Calculated properties

Formula & Space group & System & Theory & Remark & Result \\
\hline
CrNbS$_{4}$ & P$\bar{6}$m2 & -0.5% biaxial strain in the (0001) plane & rVV10 & doubtful & out-of-plane strain ε$_{⊥}$ for the (0001) orientation 0.253 % \\
ZnCr$_{2}$Te$_{4}$ & Fd$\bar{3}$m & - & DFT-PBE & - & mean density of states in a window of roughly ±0.4 eV centred on E$_{F}$ 0.218 states/eV per atom; spin polarization ratio near the Fermi energy 62.42 %; maximum local spin moment 3.021 μB \\
PdPt$_{3}$ & P4/mmm & - & EAM (force field) & - & V/N 15 Å³/atom \\
ZrTiNbN$_{3}$ & P3m1 & - & rSCAN & doubtful: it includes the strain energy of another functional's geometry & formation energy from the elements -1.6 eV atom⁻¹ \\
In$_{2}$Al$_{3}$As$_{4}$Sb & R3m & - & DFT-PBEsol & - & V/N 26 Å³/atom \\
WMo$_{2}$ & Fmmm & - & DFT-PBEsol & without LO-TO splitting & highest Γ-point phonon frequency 241 cm^-1 \\
Au4Cd & R-3m & - & PET-MAD-S 1.6 (machine-learned potential) & without LO-TO splitting & highest Γ-point phonon frequency 143 cm^-1 \\
PtCu$_{2}$Al$_{2}$ & R3m & - & SevenNet-l3i5 (machine-learned potential) & - & Hill shear modulus 48.39 GPa; Hill-averaged Young's modulus 131.0 GPa; second-order elastic constant C$_{11}$ 218.3 GPa; second-order elastic constant C$_{12}$ 129.6 GPa; second-order elastic constant C$_{13}$ 100.9 GPa; second-order elastic constant C$_{33}$ 243.9 GPa \\